Sc-Cu-Au-Al compound Sc4Cu2AuAl (space group R-3m) by r2SCAN => imaginary part of the dielectric constant due to interband transitions at 0.5 eV 63, imaginary part of the dielectric constant due to interband transitions at 0.75 eV 33, imaginary part of the dielectric constant due to interband transitions at 1 eV 21, imaginary part of the dielectric constant due to interband transitions at 1.25 eV 16, imaginary part of the dielectric constant due to interband transitions at 1.5 eV 13, imaginary part of the dielectric constant due to interband transitions at 2 eV 13
Sc5ZrRu4 (space group P4/mmm) by r2SCAN => imaginary part of the dielectric constant due to interband transitions at 0.5 eV 72, imaginary part of the dielectric constant due to interband transitions at 0.75 eV 46, imaginary part of the dielectric constant due to interband transitions at 1 eV 27, imaginary part of the dielectric constant due to interband transitions at 1.25 eV 14, imaginary part of the dielectric constant due to interband transitions at 1.5 eV 12, imaginary part of the dielectric constant due to interband transitions at 2 eV 13
Sr3GeN (space group Pm-3m) by r2SCAN+rVV10 => imaginary part of the dielectric constant due to interband transitions at 3 eV 5.7, imaginary part of the dielectric constant due to interband transitions at 5 eV 4.8
calcium palladium arsenide (CaPd2As) (space group Pnma) by r2SCAN => imaginary part of the dielectric constant due to interband transitions at 0.5 eV 32, imaginary part of the dielectric constant due to interband transitions at 0.75 eV 26, imaginary part of the dielectric constant due to interband transitions at 1 eV 19, imaginary part of the dielectric constant due to interband transitions at 1.25 eV 14, imaginary part of the dielectric constant due to interband transitions at 1.5 eV 14, imaginary part of the dielectric constant due to interband transitions at 2 eV 14